First-principles data

orthorhombic ordered MgGa2Sn0.5Ge0.5N4 in No. 38 by HSE06 hybrid DFT → calculated electronic band gap 2.05 eV
orthorhombic NaBa2Sr2Ta3O12 in No. 69 by r²SCAN+rVV10 → calculated electronic band gap 3.46 eV
rhombohedral K4ZnSb2(11-20) surface in No. 166, film thickness 5.9 Å by HSE12 → calculated electronic band gap 1.40 eV
UNi2P2 in I4/mmm, (100) surface, 3.7 Å film by r2SCAN meta-GGA → calculated electronic band gap 0.00 eV
V7Ru in I4/mmm, (100) surface, 10.5 Å film by HSE06 hybrid DFT → calculated electronic band gap 0.00 eV
monoclinic Y6AsN2S2 in No. 12 by HSE06 hybrid DFT → calculated electronic band gap 0.00 eV
monoclinic PtCu2Ag3 in No. 8 by DFT-LDA → calculated electronic band gap 0.00 eV
tetragonal Ca2AuCu4As3 in No. 115 by HSE06 hybrid DFT → calculated electronic band gap 0.00 eV
orthorhombic Mo3CoNi2Si3 in No. 44 by HSE06 hybrid DFT → calculated electronic band gap 0.00 eV
CaThBr6 in Pmma by r²SCAN+rVV10 → calculated electronic band gap 2.58 eV
rhombohedral AgTlO2(11-20) surface in No. 166, film thickness 12.0 Å by MS-PBEl → calculated electronic band gap 0.00 eV
Pb4S3 in C2/m by HISS → calculated electronic band gap 0.00 eV
Cu2AsCl in P3m1, (11-20) surface, 6.6 Å film by DFT (PBEsol) → calculated electronic band gap 0.00 eV
tetragonal CaRuRhC2(100) surface in No. 119, film thickness 3.7 Å by DFT (PBEsol) → calculated electronic band gap 0.00 eV
Ba3Mg6CuAg2In3 in Fmm2 by DFT (PBEsol) → calculated electronic band gap 0.00 eV
monoclinic CaMg3B16 in No. 6 by HSEsol → calculated electronic band gap 0.55 eV
Cu3Au-type Pt3In(311) surface, film thickness 7.2 Å by HSE06 hybrid DFT → calculated electronic band gap 0.00 eV; vs observed: bulk Pt3In (Cu3Au type, Pm-3m): band gap 0 eV (a metal, no gap)
SrGe2I6 in C2/m by HSE06 hybrid DFT → calculated electronic band gap 2.95 eV
monoclinic PbZrO3(110) surface in No. 14, film thickness 8.7 Å by r2SCAN meta-GGA → calculated electronic band gap 2.46 eV
MgZnS2 in Pnma by DFT-LDA → calculated electronic band gap 2.21 eV
CaFeC, film with its surfaces parallel to the (100) planes, approximately 12 Å thick, indexed in the ordered unit cell, with Y on the outermost Ca sites by HSE06 hybrid DFT → calculated electronic band gap 0.00 eV
IrRhZnSn, film with its surfaces parallel to the (110) planes, ≈9-Å-thick layer by v2-sregTM → calculated electronic band gap 0.00 eV
orthorhombic ordered ZnSe0.4Te0.6 in No. 44 by HSE06 hybrid DFT → calculated electronic band gap 1.80 eV
monoclinic NbMo2SSe5 in No. 8, 2D sheet, 1L by HSE06+D3(BJ) → calculated electronic band gap 0.00 eV
triclinic ordered Mg0.8Zn0.2In(100) surface in No. 2, film thickness 10.1 Å by HSE06 hybrid DFT → calculated electronic band gap 0.00 eV
tetragonal Ti4Pt5Zn(110) surface in No. 123, film thickness 7.9 Å by HSE06 hybrid DFT → calculated electronic band gap 0.00 eV
HfZrO4 in I41/amd by N12 → calculated electronic band gap 3.55 eV
rhombohedral Fe2CoNi(11-20) surface in No. 160, film thickness 3.7 Å by HISS → calculated electronic band gap 0.00 eV
SrCuNiF6 in C2, (100) surface, 8.1 Å film by r2SCAN meta-GGA → calculated electronic band gap 1.06 eV
hexagonal Mg2NiSi in No. 194 by MS-PBEl → calculated electronic band gap 0.00 eV
tetragonal Nb5Mo4(101) surface in No. 139, film thickness 12.1 Å by HSE03 → calculated electronic band gap 0.00 eV
orthorhombic Ta3Al(010) surface in No. 63, film thickness 14.2 Å by HSE06 hybrid DFT → calculated electronic band gap 0.00 eV; vs observed: bulk Ta3Al (phase not stated): band gap 0 eV (metallic, no gap)